subsurface interstitial F under the Mo(111) surface (the most weakly bound atom of an adsorbed layer of 9.7 F atoms/nm² (5 per cell), with the others left on the surface, most stable site up to 2.15 Å deep) was studied in r2SCAN+rVV10 on rescaled rev-vdW-DF2 geometries (remark: the same calculation in rev-vdW-DF2 missed its lab check on pure metals; metastable, as a structure with another adatom moved lies lower), where its energy relative to adsorbed F equals 4.83 eV. Within r2SCAN+rVV10 on rescaled rev-vdW-DF2 geometries, subsurface interstitial F under the Si-terminated C49-TiSi2(021) surface (axes a < c < b, the most weakly bound atom of an adsorbed layer of 9.8 F atoms/nm² (8 per cell), with the others left on the surface, most stable site up to 2.37 Å deep) (remark: the same calculation in rev-vdW-DF2 missed its lab check on pure metals; the real surface would probably be partly covered by its own adatoms; a host atom moved far off its site; metastable, as a structure with a displaced host atom lies lower) is found to have an energy relative to adsorbed F of 3.58 eV. Within rev-vdW-DF2, subsurface F_i beneath Al/Co-terminated CoAl(110) (weakest-bound of 3 F_ads per cell (4.4 nm⁻²) taken to its lowest-energy site with depth between 2.15 and 4.3 Å, the rest remaining F_ads) (remark: this method missed its lab check on pure metals; metastable, as a structure with a displaced host atom lies over 1 eV lower) is found to have an energy relative to adsorbed F of 4.48 eV.